Computed values

Formula, Case, Functional, Result
formation of RuH(CH2CHCH2)2I from Ru(CH2CHCH2)2 and HI by gas-phase oxidative addition, -, ωB97X-D3(BJ), Hirshfeld charge on the Ru in the first reactant 0.36 e; I-H distance (reacting bond in the second reactant) 1.61 Å; I-H Mayer bond order (reacting bond in the second reactant) 0.99; Hirshfeld charge on the I in the second reactant -0.06 e
the gas-phase oxidative addition Ru(chd)(CO)2 + GeH4 → RuH(GeH3)(chd)(CO)2, "chd: 1,3-cyclohexadiene", ωB97X-D3(BJ), Hirshfeld charge on the Ru in the first reactant 0.30 e; Ge-H distance (reacting bond in the second reactant) 1.53 Å; Ge-H Mayer bond order (reacting bond in the second reactant) 0.96; Hirshfeld charge on the Ge in the second reactant 0.24 e